DFT results

We ran r²SCAN+rVV10 on a Cl atom (bonded to Cl, and to Ga of the surface) of intact adsorbed Cl2 on bare GaAs(110) (coverage 0.74 per nm²) (remark: at best metastable, as a reacted form is lower) and found that its internuclear distance of the chlorine-chlorine bond is 2.28 angstrom, its Cl–Ga bond length to the surface is 2.35 angstrom and its vertical distance above the highest heavy atom of the adsorbate-free surface is 1.3 angstrom.